Simulation summary

Mg3Cd3S2Te4 (Cm) by DFT (r2SCAN) => average electron effective mass 0.16 m_e
Rb2Pt3S4 (Fmmm) by DFT-PBEsol => average electron effective mass 0.84 m_e
LaGaTeSe (Pm), 2 + 2 superlattice by TPSS (remark: doubtful) => average electron effective mass 0.59 m_e
ZnHfO3 (R3c) by DFT (r2SCAN) => average electron effective mass 0.41 m_e
Sr2SiGeO6 (P4/mmm), 1 + 1 superlattice by DFT-PBEsol => average electron effective mass 0.24 m_e
Sc3InSe3S3 (R3), 2 + 2 superlattice by DFT (r2SCAN) (remark: doubtful) => average electron effective mass 0.81 m_e
BaLaCuS3 (P2_1/m) by DFT (r2SCAN) => average electron effective mass 0.61 m_e
AlSbGa2Se4Te2 (R3m), 1 + 1 superlattice by r²SCAN+D3(BJ) (remark: doubtful: the gap is so narrow that the bands may be inverted) => average electron effective mass 0.13 m_e
ZrSnO4 (P-42_1m), 2 + 2 superlattice by DFT (r2SCAN) => average electron effective mass 0.73 m_e
SiGeS2Se2 (C2/m), 1 + 1 superlattice by GLLB-SC => average electron effective mass 0.88 m_e
CsKCAs2 (C2/m), 4 + 4 superlattice by DFT (r2SCAN) (remark: doubtful) => average electron effective mass 1.29 m_e
Cu2C2N2SeS (Pm), 1 + 1 superlattice by revTPSS => average electron effective mass 0.48 m_e